DFT results

crystal	system	theory	remark	result
a-Zr0.6Ge0.4O2/4H-SiC interface	-	r2SCAN with hybrid band edges	a learned potential made the glass; this method failed a lab check: barrier for electrons	conduction band discontinuity (insulator relative to the semiconductor) 0.405 eV
a-Al2O3/InGaP2 interface	-	r2SCAN with hybrid band edges	a learned potential made the glass; this method failed its lab check	conduction band discontinuity (insulator relative to the semiconductor) 2.255 eV; valence band discontinuity (barrier for holes) 3.254 eV
Pb (111) deposited on rhombohedral trifluoride-type AlF3 (01−12)	-	r2SCAN+rVV10 with HSE06 band edges	-	n-type Schottky barrier height 1.42 eV
cubic Nb3Al2C (100)/ferroelectric orthorhombic HfO2 (100) Schottky contact	-	r2SCAN+rVV10 with HSE06 band edges	this method failed a lab check: a barrier's change between two metals on one substrate	n-type Schottky barrier height 1.80 eV; p-type Schottky barrier height 4.24 eV
RuAl (110)–monolayer ZrNCl interface	-	r2SCAN+rVV10 with HSE06 band edges	this method failed a lab check: a barrier's change between two contacts, against spectra	n-type Schottky barrier height 0.167 eV; p-type Schottky barrier height 2.714 eV
A15 Cr3Si (100)/tetragonal Li2CN2 (213) Schottky contact	-	r2SCAN+rVV10 with HSE06 band edges	this method failed a lab check: a barrier's change between two metals on one substrate	n-type Schottky barrier height 2.22 eV; p-type Schottky barrier height 2.70 eV
a-P2Si2O9/Si interface	-	r2SCAN with hybrid band edges	a learned potential made the glass; this method failed its lab check	conduction band discontinuity (insulator relative to the semiconductor) 2.805 eV; valence band discontinuity (barrier for holes) 5.279 eV
W5Si3 contact to InGaAs2 (001)	-	r2SCAN with HSE06 band edges	this method failed its lab check	n-type Schottky barrier height 0.07 eV; p-type Schottky barrier height 0.45 eV
Im-3m Nb(110) on P2/c MgWO4(010)	-	r2SCAN+rVV10 with HSE06 band edges	this method failed a lab check: a barrier's change between two metals on one substrate	n-type Schottky barrier height 0.46 eV; p-type Schottky barrier height 4.36 eV
NbB contact to InGaP2 (001)	-	r2SCAN with HSE06 band edges	this method failed its lab check	n-type Schottky barrier height 0.85 eV; p-type Schottky barrier height 0.88 eV
LaPd5 on Ge(111)	-	r2SCAN with HSE06 band edges	this method failed its lab check	n-type Schottky barrier height 0.64 eV; p-type Schottky barrier height 0.02 eV
a-Hf0.8Si0.2O1.45N0.36/monolayer MoTe2 interface	-	r2SCAN with hybrid band edges	a learned potential made the glass; this method failed its lab check	conduction band discontinuity (insulator relative to the semiconductor) 1.583 eV; valence band discontinuity (barrier for holes) 2.334 eV
cubic HfN (100)/tetragonal Ca2ZnN2 (001) Schottky contact	-	r2SCAN+rVV10 with HSE06 band edges	this method failed a lab check: a barrier's change between two metals on one substrate	n-type Schottky barrier height 0.55 eV; p-type Schottky barrier height 1.05 eV
orthorhombic SrSn (001)/tetragonal Ba2PbO4 (112) Schottky contact	-	r2SCAN+rVV10 with HSE06 band edges	this method failed a lab check: a barrier's change between two metals on one substrate	n-type Schottky barrier height -0.26 eV; p-type Schottky barrier height 2.67 eV
(010)-oriented NiGe contact on (001)-oriented germanium, with tin substituted for germanium at the interface	1.55×10¹⁴ per cm²	HSE06	an idealized interface; the same calculation in r2SCAN failed its lab check	n-type SBH 0.62 eV; hole barrier height 0.13 eV
antifluorite Rh2P (111)/InSe (0001) [P-6m2] Schottky contact	-	r2SCAN+rVV10 with HSE06 band edges	this method failed a lab check: a barrier's change between two metals on one substrate	n-type Schottky barrier height 0.01 eV; p-type Schottky barrier height 1.09 eV
HfRu contact to InGaP2 (110)	-	r2SCAN with HSE06 band edges	this method failed its lab check	n-type Schottky barrier height 0.67 eV; p-type Schottky barrier height 1.06 eV
Ti5Ge3 contact to O-terminated diamond (111)	-	r2SCAN with HSE06 band edges	this method failed its lab check	n-type Schottky barrier height 3.19 eV; p-type Schottky barrier height 2.10 eV
C49-TiSi2(010)/Si0.5Ge0.5(001) contact with Nb replacing Ti at the interface	1.62×10¹⁴ per cm²	r²SCAN	an idealized interface; this method failed its lab check	n-type SBH 0.40 eV; hole barrier height 0.19 eV
Au3Cu contact to AlAs (001)	-	r2SCAN with HSE06 band edges	this method failed its lab check	n-type Schottky barrier height 1.09 eV; p-type Schottky barrier height 0.91 eV
Pm-3m TmAu(100) on R-3m NiCl2(0001)	-	r2SCAN+rVV10 with HSE06 band edges	this method failed a lab check: a barrier's change between two metals on one substrate; 4f levels left out	n-type Schottky barrier height 1.16 eV; p-type Schottky barrier height 3.07 eV
TiCr2 contact to Ge (111)	-	r2SCAN with HSE06 band edges	this method failed its lab check	n-type Schottky barrier height 0.45 eV; p-type Schottky barrier height 0.20 eV
orthorhombic NbB (001)/monoclinic Ba2ZnO3 (001) Schottky contact	-	r2SCAN+rVV10 with HSE06 band edges	this method failed a lab check: a barrier's change between two metals on one substrate	n-type Schottky barrier height 1.17 eV; p-type Schottky barrier height 3.30 eV
Gd5Si3 on Si(001), with segregated Pt	-	r2SCAN with HSE06 band edges	this method failed its lab check; 4f levels left out	n-type Schottky barrier height 0.35 eV; p-type Schottky barrier height 0.77 eV